Computed values

With PBEsol ΔSCF on r2SCAN+rVV10 geometries, we obtain for a surface Hf atom (bonded to 5 F and 2 O, and to C of the adsorbate; 0.8 Å below the adsorbate-free surface's top heavy atom) beside intact adsorbed MgCp2 on surface-fluorinated (1̄11)-oriented monoclinic HfO₂ (fluorine areal density 18.3 nm⁻²) (areal coverage of 0.76 per square nanometer) (remark: its lab check passed, but had no case like this; the surface is metastable, as it has a lower form; partly dissociated, with a bond stretched by over 18%; its calibration, in a metal, may not carry over; a bond of the surface opens; less sure, as electrons probably drifted into a level that the hole pulls down; less sure for a transition metal in a compound) a Hf 4f7/2 binding energy (referenced to the vacuum level of the adsorbate-free surface, calibrated to one measured line) of 24.76 eV.